Computed values

Task: estimate the r2SCAN+rVV10 result for HfSiC2 in Cm, No. 8.
Answer: ΔHf -0.20 eV per atom

Q: What does PBE give for the (110) face of niobium phosphide in I4_1md, No. 109 (t_film = 4.7 Å)?
A: The surface energy γ is 1.99 J/m².

Q: What does r2SCAN give for neutral Al_i in purple plague (AuAl2) (supercell size: 24 atoms)?
A: The maximum host-atom displacement Δr_max is 0.110 Å.

Task: estimate the PBEsol result for a sheet of PdNb2S6.
Answer: density of states within about 0.4 eV of the Fermi energy 0.173 states/eV per atom

Q: What does SevenNet-0 (machine-learned potential) give for the (110) face of GeSiO4 in I4_1md, No. 109 (t_film = 6.5 Å)?
A: The surface energy γ is 0.82 J/m².

Q: What does PBEsol give for the (010) face of Ni2GeSi in P2_1/m, No. 11 (t_film = 5.1 Å)?
A: The surface energy γ is 1.87 J/m².

Q: What does PBEsol give for neutral V_Ir in IrAgSi2 in Pmn2_1, No. 31 (32 atoms per supercell, pure elements as reference)?
A: The ΔEf is 1.80 eV.

Task: estimate the optB88-vdW result for the (110) surface of HfSnS4 in Imma (7.7 Å film).
Answer: calculated VBM–CBM gap 0.89 eV

Q: What does PBE give for the (001) face of B27 titanium monosilicide (t_film = 10.0 Å)?
A: The density of states within about 0.2 eV of the Fermi energy is 0.874 states/eV per atom.

Task: estimate the PBE result for PbAs2O6 in P-31m, No. 162.
Answer: mean atomic volume 13.2 Å3/atom

Task: estimate the PBE result for a two-dimensional crystal of CdGeSe3 in R3m, No. 160 (N = 3 layers) (remark: doubtful).
Answer: E_vac − EF 6.19 eV

Task: estimate the LDA result for a two-dimensional crystal of Sb3GaSe4Te2 in Cm, No. 8 (layer number N = 1) (remark: doubtful: it includes the strain energy of another functional's geometry).
Answer: ΔHf -0.17 eV per atom

Q: What does PBEsol give for neutral V_Al (site 2 of 3) in ScGaAl6N8 in C2/m, No. 12 (supercell size: 48 atoms)?
A: The mean radial displacement of the defect's first coordination shell (positive outward) is 0.132 Å and the maximum host-atom displacement Δr_max is 0.163 Å.

Q: What does AM05 give for neutral V_O (4-fold site) in YAP (yttrium orthoaluminate) (40 atoms per supercell, pure elements as reference) (remark: doubtful: it includes the strain energy of another functional's geometry)?
A: The ΔEf is 6.64 eV.

Task: estimate the r2SCAN result for Ge2PbC3 in P3m1, No. 156.
Answer: density of states within about 0.4 eV of the Fermi energy 0.151 states/eV per atom

Task: estimate the LDA result for Pb_Al in scandium aluminate in R3c, No. 161 (25% Pb doping).
Answer: total spin moment ms of the cell 1 μ_B and largest on-site spin moment 0.406 μ_B

Task: estimate the PET-MAD-S 1.6 (machine-learned potential) result for the (11-20) face of silver cobalt oxide in R-3m, No. 166 (t_film = 5.7 Å).
Answer: surface energy γ 1.69 J/m²

Task: estimate the PBE result for Na3SbSe2S2 in Fmm2, No. 42.
Answer: direction-averaged hole mass mh (harmonic mean) 0.842 m0, shear modulus (VRH average) 8.03 GPa, Hill-averaged Young's modulus 20.84 GPa, highest zone-center phonon frequency of the computed cell 360.8 cm⁻¹, Poisson's ratio (Voigt–Reuss–Hill average) 0.298 and longitudinal acoustic velocity (polycrystalline average) 2.903 km s⁻¹

Task: estimate the PBEsol result for SnSi2 in I-4m2, No. 119.
Answer: ΔHf 0.14 eV per atom

Q: What does PET-MAD-S 1.6 (machine-learned potential) give for Si8Ge7C in Pm?
A: The ΔHf is 0.13 eV per atom.

Q: What does HSE06@PBE give for the (010) face of alumina in Pnnm, No. 58 (t_film = 19.4 Å)?
A: The electron affinity is 3.86 eV.
As measured, Al2O3 (amorphous) has an electron affinity of 3 eV.

Q: What does LDA give for a two-dimensional crystal of Si3H in P-3m1, No. 164 (layer number N = 1)?
A: The valence band maximum below the vacuum level is 4.74 eV.

Q: What does rigid-ion Morse (force field) give for the (0001) face of akimotoite (magnesium metasilicate) in R-3, No. 148 (t_film = 18.3 Å)?
A: The surface energy γ is 1.51 J/m².

Q: What does PBEsol give for the (0001) face of FeCo2 in P-3m1, No. 164 (t_film = 18.2 Å)?
A: The surface energy γ is 2.59 J/m².